Computed values

compound	space group	case	method	total spin magnetic moment of the cell [Bohr magnetons]	largest single-site spin moment (m_max) [Bohr magnetons]
monoclinic VMg₅O₆	C2/m	substitutional F impurity at the O site (site 2 of 2), 1 in every 18 substituted	r2SCAN meta-GGA	10	2.619